DFT results

[DFT-r2SCAN] La₃Rh₂Sn₇ (space group Cmmm, orthorhombic): unscreened plasma energy of free electrons = 3.60 eV, least unscreened plasma energy over polarisations = 2.33 eV, lowest plasmon = 12.90 eV, sunlight absorbed by an opaque piece = 43 %, daylight through a 10 nm film = 23 %, width of hyperbolic range = 0.00 eV
[DFT-r2SCAN] BaNiGa (space group P2₁3, cubic): electrons per atom (filled shells, Ba 5p) = 5.9, band centre from the Fermi level (filled shells, Ba 5p) = -13.72 eV, electrons per atom (filled shells, Ni 3d) = 9.0, band centre from the Fermi level (filled shells, Ni 3d) = -1.56 eV, electrons per atom (filled shells, Ga 4s) = 1.5, band centre from the Fermi level (filled shells, Ga 4s) = -6.15 eV